Simulation summary

RPBE//rev-vdW-DF2 run on the reaction (CH3)2NNH2* → CH3N(CH2)NH2* + H* on Ru(0001) precovered with 1.9 (MeCp) per nm², 1.59 nm² cell (remark: the clean surface's cell may differ in width) finished: transition-state energy relative to that on the clean surface, both referenced to the gas phase = 0.76 eV
r²SCAN+rVV10//rev-vdW-DF2 run on dissociation of adsorbed MoCl5 into adsorbed MoCl4 and Cl on Al-precovered Mo(321) (5.4 Al atoms per nm²), 1.11 nm² cell (remark: the same calculation in rev-vdW-DF2 missed its lab check on clean surfaces' barriers; the clean surface was searched harder than the layer; the clean surface's value is doubtful; the top lies below the separated reactants or products) finished: transition-state energy relative to that on the clean surface, both referenced to the gas phase = 2.42 eV
rev-vdW-DF2 run on step IrF6* + H* → IrF5* + HF* on Ir(211) with a preadsorbed H coverage of 5.5 nm⁻², 1.09 nm² cell (remark: this method missed its lab check on clean surfaces' barriers; only an estimate, as no saddle converged; it binds differently on the clean surface; the clean surface's value is doubtful) finished: transition-state energy relative to that on the clean surface, both referenced to the gas phase = 0.93 eV
RPBE//rev-vdW-DF2 run on step Rh(CH2CHCH2)3* + O* → Rh(CH2CHCH2)2(CH2CHCH)* + OH* on Rh(211) with a preadsorbed O coverage of 7.9 nm⁻², 1.78 nm² cell (remark: the barrier may be far too high, as the path may not begin at the reactant's lowest pose; the layer rearranges into a higher form than its reference, and a lower one may exist; it binds differently on the clean surface; the clean surface's cell may differ in width) finished: transition-state energy relative to that on the clean surface, both referenced to the gas phase = 3.74 eV
rev-vdW-DF2 run on the reaction Si2H6* → 2 SiH3* on Ni/Si-terminated NiSi(111) precovered with 6.9 Cl per nm², 1.16 nm² cell (remark: this method missed its lab check on clean surfaces' barriers; the surface itself rearranges; the layer rearranges into a higher form than its reference, and a lower one may exist; only an estimate, as no saddle converged; it binds differently on the clean surface) finished: transition-state energy relative to that on the clean surface, both referenced to the gas phase = 0.71 eV
optB88-vdW//rev-vdW-DF2 run on the reaction SiH2Cl2* → SiH2Cl* + Cl* on Si-terminated CoSi2(111) precovered with 1.8 PF3 per nm², 1.12 nm² cell (remark: the same calculation in rev-vdW-DF2 missed its lab check on clean surfaces' barriers; it binds differently on the clean surface) finished: transition-state energy relative to that on the clean surface, both referenced to the gas phase = -0.17 eV
rev-vdW-DF2 run on decomposition of SiH3Cl* to SiH3* + Cl* over silicon-terminated tetragonal WSi2(112) with preadsorbed fluorine (16.9 atoms/nm²), 1.24 nm² cell (remark: this method missed its lab check on clean surfaces' barriers; the layer has a lower arrangement that the search missed; the surface itself rearranges; the layer rearranges into a higher form than its reference, and a lower one may exist; may include a further rebuilding of the surface; it binds differently on the clean surface) finished: transition-state energy relative to that on the clean surface, both referenced to the gas phase = 3.95 eV
rev-vdW-DF2 run on the reaction Al(CH3CH(CH2)CH3)3* → Al(CH3CH(CH2)CH3)2* + CH3CH(CH2)CH3* on Al-terminated RuAl(100) precovered with 6.2 CO per nm², 1.61 nm² cell (remark: this method missed its lab check on clean surfaces' barriers; the barrier may be far too high, as the path may not begin at the reactant's lowest pose; the layer rearranges into a higher form than its reference, and a lower one may exist; the clean surface was searched harder than the layer; only an estimate, as no saddle converged; it binds differently on the clean surface) finished: transition-state energy relative to that on the clean surface, both referenced to the gas phase = 0.51 eV